Computed values

Compound	Case	Method	Remark	ΔE<sub>B</sub>(O 1s, initial state) with respect to the pristine-film O average [eV]	Change in the atom's initial-state O 1s binding energy on introducing the defect [eV]
amorphous InGaZnO4 of low density (5.53 g/cm³)	O atom (bonded to 3 In and 1 Zn; to 4 In without the defect; 3.00 Å from the defect) at an O vacancy (charge +2; the missing O was bonded to 2 In and 2 Zn; nearest metals In at 2.0 Å, Zn at 2.5 Å, In at 2.6 Å, Zn at 3.1 Å and Zn at 3.3 Å)	r²SCAN	not checked against measurements; a learned potential made the glass; includes a lasting rearrangement of the glass; without the cell's charged background, about 0.2 eV higher per unit of positive charge; with the core hole its sign may differ	0.21	0.64